First-principles data

Calculations on a (010) slab of orthorhombic sodium thallium iodide (Na4TlI5) [Immm, no. 71] (slab thickness = 13.2 Å) with WC yield an electron affinity (EA) of 1.9 eV. Calculations on a (100) slab of triclinic copper(II) tantalate (CuTa2O6) [P-1, no. 2] (slab thickness = 7.3 Å) with r²SCAN+rVV10 (remark: not the ground state) yield an electron affinity (EA) of 5.2 eV. Calculations on the (010) surface of BiIn3Se6 [P21/m] (8.3 Å film) with HSE06 yield an electron affinity (EA) of 4.0 eV. Calculations on an ultrathin sheet of monoclinic yttrium indium iodide (YInI6) [C2, no. 5] (number of layers: 3) with LDA yield an electron affinity (EA) of 5.0 eV. Calculations on the (11-20) trigonal AlGeP surface [P3m1, no. 156] (slab thickness = 9.8 Å) with r2SCAN yield an electron affinity (EA) of 4.7 eV. With HSE06, we obtain for a (010) slab of monoclinic scandium lead bismuth oxide (ScPb2BiO6) [P21/c, no. 14] (slab thickness = 5.8 Å) an electron affinity (EA) of 3.0 eV. With HSE06, we obtain for the (100) monoclinic ordered Cd0.2Hg0.4Zn0.4Te surface [C2, no. 5] (slab thickness = 20.0 Å) an electron affinity (EA) of 4.3 eV. Calculations on a (001) slab of monoclinic zinc tungsten oxide (ZnWO4) [P21/c, no. 14] (slab thickness = 5.1 Å) with vdW-DF3-opt1 yield an electron affinity (EA) of 4.7 eV. With HSE06, we obtain for a (110) slab of orthorhombic thallium copper tin selenide (Tl2Cu2SnSe4) [Fmm2, no. 42] (slab thickness = 4.0 Å) an electron affinity (EA) of 4.0 eV. With WC, we obtain for a (010) slab of monoclinic bismuth orthotantalate (BiTaO4) [Cm, no. 8] (slab thickness = 7.9 Å) an electron affinity (EA) of 3.3 eV. With HISS, we obtain for the (11-20) rhombohedral Ge6SiC surface [R3m, no. 160] (slab thickness = 7.6 Å) (remark: doubtful: this k-mesh is coarse for a metal) an electron affinity (EA) of 4.5 eV. With HISS, we obtain for an ultrathin sheet of rhombohedral Cu2TeBr6 [R-3, no. 148] (1 layer thick) an electron affinity (EA) of 4.2 eV. With r²SCAN+D3(BJ), we obtain for the (010) monoclinic Cd2OS surface [Cm, no. 8] (slab thickness = 7.7 Å) an electron affinity (EA) of 4.5 eV. With HSE06, we obtain for the (100) surface of Cd2Hg2ZnS5 [I-4m2] (8.1 Å film) an electron affinity (EA) of 4.2 eV. Calculations on an ultrathin sheet of gamma-palladium dichloride (number of layers: 4) with mTASK yield an electron affinity (EA) of 5.5 eV. With rVV10, we obtain for an ultrathin sheet of orthorhombic zirconium tin selenide (ZrSnSe4) [Cmc21, no. 36] (1 layer thick) an electron affinity (EA) of 4.3 eV. Calculations on the (11-20) rhombohedral Ga4InN2As3 surface [R3m, no. 160] (slab thickness = 5.6 Å) with LDA (remark: doubtful: the cell's symmetry or starting geometry may have kept it from a lower structure) yield an electron affinity (EA) of 4.6 eV. With r2SCAN, we obtain for the (100) tetragonal HfAsP surface [P4/nmm, no. 129] (slab thickness = 3.6 Å) an electron affinity (EA) of 4.6 eV. With HISS, we obtain for an ultrathin sheet of orthorhombic ordered In0.5Ga0.5Se [Pmm2, no. 25] (number of layers: 2) an electron affinity (EA) of 4.0 eV. Calculations on the (001) surface of ZrF4 [P21/c] (15.3 Å film) with vdW-DF3-opt1 yield an electron affinity (EA) of 5.2 eV. Calculations on the (11-20) trigonal ordered Mg0.5Cd0.5S0.5Se0.5 surface [P3m1, no. 156] (slab thickness = 8.3 Å) with HSE12 yield an electron affinity (EA) of 3.4 eV. With r²SCAN+rVV10, we obtain for a (001) slab of monoclinic magnesium iron fluoride (MgFeF4) [C2/c, no. 15] (slab thickness = 7.1 Å) an electron affinity (EA) of 3.9 eV. Calculations on the (100) tetragonal Al2MgGeN4 surface [I-42m, no. 121] (slab thickness = 11.3 Å) with N12-SX yield an electron affinity (EA) of 5.5 eV. Calculations on a (110) slab of monoclinic copper hafnium sulfide (Cu2HfS3) [C2/m, no. 12] (slab thickness = 3.6 Å) with r2SCAN yield an electron affinity (EA) of 4.2 eV.